DFT results

crystal & space group & case & theory & remark & result & experiment \\
\hline
Sc2HfNbGe2 & P-4m2 & - & DFT (r2SCAN) & without LO-TO splitting & highest phonon wavenumber at q = 0 (without LO–TO splitting) 251 cm⁻¹ & - \\
Sr4As2ClBr & P2/m & +1% biaxial strain in the (100) plane & rev-vdW-DF2 & - & atomic volume 32.4 Å^3/atom & - \\
Ca2Fe2Ge2C & C2/m & - & hybrid DFT (HSE06) & - & near-Fermi-level density of states (DOS, window half-width ≈ 0.2 eV) 0.320 states/eV per atom & - \\
Ti3VGa2N2 & P3m1 & - & DFT (PBEsol) & - & frequency of the lowest Γ-point optical mode (negative values denote imaginary frequencies) 95.85 cm⁻¹ & - \\
Ca2H2BrI & P4mm & - & DFT (r2SCAN) & - & static dielectric constant 7.9 & - \\
Hf2ZnN & Cmcm & - & DFT (PBEsol) & - & near-Fermi-level density of states (DOS, window half-width ≈ 0.2 eV) 0.417 states/eV per atom; G_VRH 104.2 GPa; VRH Young's modulus 258.4 GPa; Poisson's ratio (Voigt–Reuss–Hill average) 0.240; longitudinal sound speed in the polycrystalline material 4.966 km/s; polycrystalline shear wave velocity 2.906 km/s & - \\
RhPt & I41/amd & - & hybrid DFT (HSE06) & - & frequency of the lowest Γ-point optical mode (negative values denote imaginary frequencies) 58.17 cm⁻¹ & - \\
HfAgIn & P63/mmc & - & r2SCAN-L & - & near-Fermi-level density of states (DOS, window half-width ≈ 0.2 eV) 0.727 states/eV per atom & - \\
ErZnAsO & R-3m & - & DFT (PBEsol) & doubtful & near-Fermi-level density of states (DOS, window half-width ≈ 0.2 eV) 1.450 states/eV per atom & - \\
Fe6Al3V2Si & Cmmm & - & MACE-MPA-0 (machine-learned potential) & - & ΔEf -0.41 eV/atom & - \\
Pt2Mo-type VNi2 & Immm & +3% uniaxial strain along [001], other dimensions held & hybrid DFT (HSE06) & - & near-Fermi-level density of states (DOS, window half-width ≈ 0.2 eV) 0.594 states/eV per atom; mean carrier speed at the Fermi energy 5.051 10⁵ m/s; E_strained − E_unstrained 10.93 meV/atom; uniaxial stress (tension positive) 10.22 GPa & - \\
SrLaFe2O6 & Fm-3m & - & DFT (r2SCAN) & - & ΔEf -2.52 eV/atom & - \\
Hf2Ti3N4 & P-3m1 & - & SevenNet-0 (machine-learned potential) & - & frequency of the lowest Γ-point optical mode (negative values denote imaginary frequencies) 64.15 cm⁻¹ & - \\
silver thioaluminate (AgAlS2) & R-3m & +2% biaxial strain in the (0001) plane & DFT (r2SCAN) & - & length of lattice vector a 3.596 Å; lattice parameter c 21.71 Å; density ρ 4.077 g/cm3; average nearest-neighbour interatomic distance 2.374 Å; shortest Al–neighbor distance in the first coordination shell 2.430 Å; maximum distance from Al to its first-shell neighbors 2.430 Å & unstrained AgAlS2 (chalcopyrite, I-42d): density 3.94 g/cm³ \\
Ni2RhAl & P4/mmm & - & RPA@PBEsol & doubtful: it includes the strain energy of another functional's geometry & ΔEf -0.43 eV/atom & - \\
B2 PdCu & - & -1.5% biaxial strain in the (111) plane & DFT (r2SCAN) & - & frequency of the lowest Γ-point optical mode (negative values denote imaginary frequencies) 206.2 cm⁻¹ & - \\